Simulation summary

- osmium [P63/mmc, hexagonal], substitutional Se solute on the Os site at the (0001) deformation fault (I2): r2SCAN Bader charge on Se at the site closest to the fault plane -0.18 e, nearest-neighbour distance of Se at the site closest to the fault plane 2.631 Å, net atomic charge of Se from Bader analysis, far from the fault -0.11 e, shortest interatomic distance to Se at a site far from the fault 2.60 Å, ΔV_rel at a site remote from the fault plane 3.3 Å³
- zinc-blende ZnSe [F-43m], Cl on Se's site next to N on Se's site, charge 0: r2SCAN average Bader charge of 4 Se atoms 5.2 Å from the defect center -0.82 e, Bader effective charge of an individual Se atom at a distance of 6.0 Å from the defect center -0.81 e